Simulation summary

Crystal, Theory, Result
Al(C2H5)I2 adsorbed on Al/Cu-terminated η2-CuAl(001) (axes b < c < a), rev-vdW-DF2, shortest adsorbate-to-substrate Al–Cu bond distance 2.37 angstrom; shortest adsorbate-to-substrate I–Al bond distance 2.76 angstrom; internal Al-C bond length of the adsorbate 1.98 angstrom; carbon–carbon bond length in the adsorbate 1.53 angstrom; internal Al-I bond length of the adsorbate 2.77 angstrom
Al(N(CH3)2)I2 adsorbed on Al/Cu-terminated θ-CuAl2(101), rev-vdW-DF2, shortest adsorbate-to-substrate Al–Cu bond distance 2.38 angstrom; shortest Al_ads–Al_surf distance 2.86 angstrom; shortest adsorbate-to-substrate N–Al bond distance 1.98 angstrom; internal Al-N bond length of the adsorbate 2.01 angstrom; internal C-N bond length of the adsorbate 1.49 angstrom; longest aluminum-iodine bond length in the adsorbate 2.60 angstrom